DFT results

r²SCAN run on wurtzite beryllia, B–B defect pair (B_{Be}–B_{Be}), charge -2, C1 symmetry, local vibrational mode: the 2nd highest of 2 finished: mode kinetic energy fraction on O at 1.39 Å from the defect's B = 0.28, modal KE fraction on the defect B with the smaller d_min(B–O) = 0.25, mode kinetic energy fraction on the defect B with the longer nearest-neighbor B–O distance = 0.24, mode kinetic energy fraction on O at 1.44 Å from the defect's B = 0.08, vibration angle from the c-axis for the defect B atom that is closer to its nearest O neighbor = 32 deg
r²SCAN run on zinc-blende GaP in F-43m, N on P's site next to O on P's site, charge 0, Cs symmetry, local vibrational mode: the highest of 5 finished: kinetic energy distribution (KED) fraction for the N atom in the defect = 0.92, kinetic energy fraction of the mode localized on a Ga neighbor at 2.03 Å from the defect N = 0.03, angle of the mode eigenvector to a ⟨111⟩ axis at the defect's nitrogen atom = 17 deg